marcasite-type osmium ditelluride(010), 12.8 Å slab by r2SCAN+rVV10 -> EA 4.86 eV
Ag2TlAsS4 in I222, (100) surface, 10.0 Å film by GGA-PBEsol (remark: doubtful: the cells may differ in a second way, such as a distortion that only some of them made, so their differences needn't come from the stated change) -> EA 4.40 eV
Cs2Li3At5 in C2/m, (010) surface, 4.8 Å film by HSE -> EA 2.11 eV
SnCdNaKS4(100) in I-4, 17.4 Å slab by r²SCAN -> EA 3.97 eV